First-principles data

## 2H-WSe2, vacant Se site paired with a vacant Se site, 2H polytype, at the measured lattice, charge 0, atom: Se with 3 W at 2.51 to 2.56 Å, 3.2 Å from the defect
r2SCAN meta-GGA results
remark: the vacancy's electrons may be shared out unevenly
ground-state Bader charge of Se: -0.54 e
Se Bader charge variation ΔQ with respect to the perfect lattice: 0.00 e